Calculated properties

orthorhombic Ca₃Ni₂Ge₇ (calcium nickel germanide) [Cmmm]; DFT-r2SCAN; absorption of a small sphere in water (400 to 700 nm) 17 μm²/μm³; absorption of a small sphere in water (700 to 1350 nm) 4.9 μm²/μm³
La2RhIrGa4 [Amm2]; DFT-r2SCAN; states at Fermi level with spin-orbit coupling 0.60 per eV per atom
Pb2PoI2 [R-3m]; r²SCAN shifted to the HSE06 gap + SOC; refractive index at long wavelengths 3.79; electronic permittivity 14.3; refractive index at 589 nm 4.30; birefringence at long wavelengths 0.500; birefringence at 589 nm 1.104; onset of direct absorption at 1 per μm 0.66 eV
cubic MgRh₃B (magnesium rhodium boride) [Pm3̄m]; DFT-r2SCAN; absorption of a small sphere in water (400 to 700 nm) 13 μm²/μm³; absorption of a small sphere in water (700 to 1350 nm) 5.8 μm²/μm³